DFT results

According to r2SCAN meta-GGA, a Co_C center in 3C-SiC (charge state +2, 1 unpaired electron, off-center Co, resembling a vacancy-interstitial pair) has an off-centre shift of cobalt relative to the lattice site of 1.36 Å.